Simulation summary

Q: What does DFT-PBEsol give for FeIn (P6/mmm) (remark: without LO-TO splitting)?
A: The ω_max(Γ) is 280 cm^-1.

Q: What does HSE12s give for ZrIrCoAl (F-43m) (remark: without LO-TO splitting)?
A: The ω_max(Γ) is 278 cm^-1.

Task: estimate the HISS result for Sr2CoAuP2 (P-6m2) (remark: doubtful: the run may have ended in a false, metastable or unconverged electronic or spin state; without LO-TO splitting).
Answer: ω_max(Γ) 267 cm^-1

Task: estimate the SevenNet-l3i5 (machine-learned potential) result for GdFe2Si2 (I4/mmm) (remark: without LO-TO splitting).
Answer: ω_max(Γ) 396 cm^-1

Task: estimate the DFT-PBEsol result for silver aluminum disulfide (AgAlS2) (P3m1) (-0.5% (10-10) biaxial strain) (remark: without LO-TO splitting).
Answer: ω_max(Γ) 447 cm^-1

Q: What does DFT-PBEsol give for IrNi5 (Cmmm) (-2.25% (010) biaxial strain) (remark: without LO-TO splitting)?
A: The ω_max(Γ) is 300 cm^-1.

Q: What does HSE06+D3(BJ) give for arsenic(III) selenide (As2Se3) (C2/m) (-0.5% uniaxial deformation along [010]) (remark: without LO-TO splitting)?
A: The ω_max(Γ) is 264 cm^-1.

Task: estimate the DFT (r2SCAN) result for MgLaCu2Zn2 (P-3m1) (remark: without LO-TO splitting).
Answer: ω_max(Γ) 252 cm^-1